| Compound | Space group | Method | Remark | Result |
|---|---|---|---|---|
| Ti2Pb6SrBa7O24 | R3 | HSE06 hybrid DFT | - | calculated electronic band gap E_g with SOC included 1.64 eV; density 7.87 g/cc; E_hull (compound itself excluded from the hull) 22 meV per atom |
| Bi3K4SbO12 | P-1 | HSE06 hybrid DFT | - | calculated electronic band gap E_g with SOC included 2.83 eV |
| Al16InAg15Te8S24 | P1 | r²SCANh | - | calculated electronic band gap E_g with SOC included 1.94 eV; density 4.37 g/cc |
| Cs6LiGa4NbS12 | C2 | HSE06 hybrid DFT | - | calculated electronic band gap E_g with SOC included 3.54 eV |
| Ir15Au2Ag15S32 | C2/m | r²SCANh | - | calculated electronic band gap E_g with SOC included 0.86 eV; density 7.81 g/cc; E_hull (compound itself excluded from the hull) 24 meV per atom |
| W6NbKS14 | P-6 | HSE06 hybrid DFT | - | calculated electronic band gap E_g with SOC included 1.99 eV |
| Li8Ge2TeSe7 | Pmn21 | HSE06 hybrid DFT | - | calculated electronic band gap E_g with SOC included 2.58 eV |
| BiGa24In8P31 | R3m | HSEsol | - | calculated electronic band gap E_g with SOC included 1.62 eV; density 4.56 g/cc; E_hull (compound itself excluded from the hull) 38 meV per atom |
| InMg13Te7Se7 | R3 | HSEsol | - | calculated electronic band gap E_g with SOC included 1.56 eV; E_hull (compound itself excluded from the hull) 66 meV per atom |
| Ga12In11Ge2P23 | P3m1 | HSE06 hybrid DFT | - | calculated electronic band gap E_g with SOC included 0.09 eV; density 4.46 g/cc; E_hull (compound itself excluded from the hull) 77 meV per atom |
| Bi12RhTa2ReO28 | P1 | HSE06 hybrid DFT | - | calculated electronic band gap E_g with SOC included 1.94 eV; density 9.09 g/cc; E_hull (compound itself excluded from the hull) 38 meV per atom |
| MoHf22MgO24N16 | Pmm2 | r²SCANh | - | calculated electronic band gap E_g with SOC included 2.47 eV; density 8.77 g/cc; E_hull (compound itself excluded from the hull) 85 meV per atom |
| Sn4Ca24O31S | P4mm | r²SCANh | - | calculated electronic band gap E_g with SOC included 4.17 eV; density 3.74 g/cc; E_hull (compound itself excluded from the hull) 34 meV per atom |
| Ag4Hg4V3O16As | Cmc21 | HSE06 hybrid DFT | - | calculated electronic band gap E_g with SOC included 2.70 eV |
| Al21Zn8LiTe40 | P-4 | HSE06 hybrid DFT | - | calculated electronic band gap E_g with SOC included 2.12 eV; density 4.72 g/cc; E_hull (compound itself excluded from the hull) 4 meV per atom |
| In8Ga23IrO48 | P1 | HSE06 hybrid DFT | - | calculated electronic band gap E_g with SOC included 1.54 eV |
| TlSr16Bi8Sc6RhO48 | P-1 | r²SCANh | - | calculated electronic band gap E_g with SOC included 1.86 eV; density 6.68 g/cc; E_hull (compound itself excluded from the hull) 7 meV per atom |
| RuZn8Mg31O40 | Cmmm | HSE06 hybrid DFT | - | calculated electronic band gap E_g with SOC included 2.59 eV |
| Ba24IrSb7B8O24 | P-3m1 | HSEsol | - | calculated electronic band gap E_g with SOC included 1.63 eV; density 5.31 g/cc; E_hull (compound itself excluded from the hull) 21 meV per atom |
| GaNbSi22O48 | P1 | HSE06 hybrid DFT | - | calculated electronic band gap E_g with SOC included 5.74 eV |
| Sr3Hg9TeS11 | P1 | HSE06 hybrid DFT | - | calculated electronic band gap E_g with SOC included 2.04 eV |
| Sm5Sr16K3As2S22 | Immm | HSE06 hybrid DFT | 4f levels left out | calculated electronic band gap E_g with SOC included 1.87 eV |
| Ta12Y4O35S | P1 | r²SCANh | - | calculated electronic band gap E_g with SOC included 3.21 eV; density 7.98 g/cc; E_hull (compound itself excluded from the hull) 33 meV per atom |
| Mg32Cs8Sb3As21 | P4mm | HSE06 hybrid DFT | - | calculated electronic band gap E_g with SOC included 1.70 eV |